DFT results

r2SCAN+U with independent particles and HSE06's gap, at long wavelengths gives TiTaO4 [I41md, no. 109] (gap: HSE06, wavelength: 589, thickness: 500) a n(0) (IPA) of 2.24 and a static birefringence Δn (IPA) of 0.140.